Calculated properties

rev-vdW-DF2 predicts that Al2GaBN4 (Pmm2) has an enthalpy of formation of -0.59 eV per atom.

DFT (PBE) gives Al2FeLa3O9 (P-3m1) (under +3.6% shear between [1-100] and [11-20]) (remark: doubtful) a DOS within ~0.4 eV of E_F of 0.340 states/eV per atom and an electron spin polarization in an energy window around E_F of -34.00 %.

WC predicts that Zr2HfSnTe8 (P2/m) has a DOS within ~0.4 eV of E_F of 0.425 states/eV per atom.

PBE+U gives Ag8EuP4 (I4/m) a magnetization M of 0.54 μB per atom.

DFT (PBE) gives Mo5WC6 (Amm2) (remark: doubtful: it includes the strain energy of another functional's geometry) an enthalpy of formation of -0.21 eV per atom.

revPBE gives AlInN2 (P-4m2) (on the lattice of ScInN2) (remark: without LO-TO splitting) a highest phonon wavenumber at q = 0 (without LO–TO splitting) of 482 cm⁻¹.

r²SCAN+rVV10 predicts that Mg4BaSi3 (P4/mmm) has an enthalpy of formation of -0.35 eV per atom.

DFT (PBEsol) gives AgAu2Zr5Hf (Fmm2) (biaxially strained by +1.5% in the (001) plane) a DOS within ~0.2 eV of E_F of 0.584 states/eV per atom, a strain-induced change in total energy of 2.271 meV per atom and an average in-plane normal stress (+ tensile, − compressive) of 1.366 GPa.